| formula | symmetry | method | result |
|---|---|---|---|
| Fe2Rh9Ir | P4/mmm, no. 123 | DFT-r2SCAN | ⟨q_Bader⟩(Fe) 0.77 e; ⟨q_Bader⟩(Rh) -0.16 e; ⟨q_Bader⟩(Ir) -0.13 e |
| Sr4BiTe3 | Pm-3m | r²SCAN+rVV10 | ⟨q_Bader⟩(Sr) 1.45 e; ⟨q_Bader⟩(Bi) -1.42 e; ⟨q_Bader⟩(Te) -1.46 e |
| C16H12F3NO2 | P-1 | r²SCAN+rVV10 | ⟨q_Bader⟩(C) 0.12 e; ⟨q_Bader⟩(H) 0.07 e; ⟨q_Bader⟩(O) -0.49 e; ⟨q_Bader⟩(N) 0.36 e; ⟨q_Bader⟩(F) -0.68 e |
| Hf3Ni2Pd2P4 | Pm, no. 6 | DFT-r2SCAN | ⟨q_Bader⟩(Hf) 1.77 e; ⟨q_Bader⟩(Ni) -0.14 e; ⟨q_Bader⟩(Pd) -0.41 e; ⟨q_Bader⟩(P) -1.06 e |
| AcTl3 | Pm-3m | DFT-r2SCAN | ⟨q_Bader⟩(Ac) 1.52 e; ⟨q_Bader⟩(Tl) -0.51 e |
| CaLa3Zn2 | Pmc21 | DFT-r2SCAN | ⟨q_Bader⟩(Ca) 1.18 e; ⟨q_Bader⟩(La) 0.84 e; ⟨q_Bader⟩(Zn) -1.86 e |
| Li3Sn2 | P2_1/m, no. 11 | DFT-r2SCAN | ⟨q_Bader⟩(Li) 0.86 e; ⟨q_Bader⟩(Sn) -1.29 e |
| CdNp2F11 | Ibam, no. 72 | r²SCAN+U | ⟨q_Bader⟩(Cd) 1.61 e; ⟨q_Bader⟩(Np) 2.99 e; ⟨q_Bader⟩(F) -0.69 e |
| SrAu9Zn3 | C2/m, no. 12 | DFT-r2SCAN | ⟨q_Bader⟩(Sr) 1.48 e; ⟨q_Bader⟩(Au) -0.36 e; ⟨q_Bader⟩(Zn) 0.58 e |
| TlAt5 | Cm, no. 8 | r²SCAN+rVV10 | ⟨q_Bader⟩(Tl) 0.52 e; ⟨q_Bader⟩(At) -0.10 e |
| TlErMgBr6 | P-31c | r²SCAN+rVV10 | ⟨q_Bader⟩(Tl) 0.73 e; ⟨q_Bader⟩(Er) 2.04 e; ⟨q_Bader⟩(Mg) 1.72 e; ⟨q_Bader⟩(Br) -0.75 e |
| ZrTiMoO6 | Pc, no. 7 | r²SCAN+U | ⟨q_Bader⟩(Zr) 2.71 e; ⟨q_Bader⟩(Ti) 2.42 e; ⟨q_Bader⟩(Mo) 2.41 e; ⟨q_Bader⟩(O) -1.26 e |
| K3LiPtO4 | C2/c, no. 15 | DFT-r2SCAN | ⟨q_Bader⟩(K) 0.83 e; ⟨q_Bader⟩(Li) 0.88 e; ⟨q_Bader⟩(Pt) 1.18 e; ⟨q_Bader⟩(O) -1.14 e |
| C12H32Au2Cl8N2O6 | P-1, no. 2 | r²SCAN+rVV10 | ⟨q_Bader⟩(N) -1.11 e; ⟨q_Bader⟩(H) 0.18 e; ⟨q_Bader⟩(Au) 0.85 e; ⟨q_Bader⟩(C) 0.43 e; ⟨q_Bader⟩(O) -1.16 e; ⟨q_Bader⟩(Cl) -0.42 e |
| ScRh3Zn2 | P-3m1 | DFT-r2SCAN | ⟨q_Bader⟩(Sc) 1.58 e; ⟨q_Bader⟩(Rh) -0.75 e; ⟨q_Bader⟩(Zn) 0.34 e |
| Fe2Pd9Sn | P4/mmm, no. 123 | DFT-r2SCAN | ⟨q_Bader⟩(Fe) 0.85 e; ⟨q_Bader⟩(Pd) -0.28 e; ⟨q_Bader⟩(Sn) 0.87 e |
| TiTaB4 | I-4m2, no. 119 | DFT-r2SCAN | ⟨q_Bader⟩(Ti) 1.52 e; ⟨q_Bader⟩(Ta) 1.58 e; ⟨q_Bader⟩(B) -0.78 e |
| C14H8S4 | Cc, no. 9 | r²SCAN+rVV10 | ⟨q_Bader⟩(C) -0.10 e; ⟨q_Bader⟩(H) 0.06 e; ⟨q_Bader⟩(S) 0.23 e |
| CsRb3H4 | I4/mmm, no. 139 | r²SCAN+rVV10 | ⟨q_Bader⟩(Cs) 0.74 e; ⟨q_Bader⟩(Rb) 0.78 e; ⟨q_Bader⟩(H) -0.77 e |
| Tl2PbNiO6 | C2, no. 5 | r²SCAN+U | ⟨q_Bader⟩(Tl) 1.56 e; ⟨q_Bader⟩(Pb) 2.09 e; ⟨q_Bader⟩(Ni) 1.37 e; ⟨q_Bader⟩(O) -1.10 e |
| Sr2Rh2Ir | Immm, no. 71 | DFT-r2SCAN | ⟨q_Bader⟩(Sr) 1.32 e; ⟨q_Bader⟩(Rh) -0.80 e; ⟨q_Bader⟩(Ir) -1.02 e |
| BaPtSbO6 | P312, no. 149 | DFT-r2SCAN | ⟨q_Bader⟩(Ba) 1.71 e; ⟨q_Bader⟩(Pt) 1.82 e; ⟨q_Bader⟩(Sb) 2.99 e; ⟨q_Bader⟩(O) -1.09 e |
| Y5AuSn3 | P6_3/mcm, no. 193 | DFT-r2SCAN | ⟨q_Bader⟩(Y) 1.54 e; ⟨q_Bader⟩(Au) -1.39 e; ⟨q_Bader⟩(Sn) -2.11 e |
| Ca3Ga2As4 | Pnnm, no. 58 | DFT-r2SCAN | ⟨q_Bader⟩(Ca) 1.43 e; ⟨q_Bader⟩(Ga) 0.65 e; ⟨q_Bader⟩(As) -1.40 e |